P at a Si site of the [001] Σ5 (310) symmetric tilt grain boundary in C1 (CaF2-type) NiSi2, Γ = 1/0.92 atoms/nm²
functional: DFT (PBEsol)
remark: not checked against measurements
min E_seg vs. substitutional solute in bulk NiSi2 (E_seg < 0: segregation favored): -0.75 eV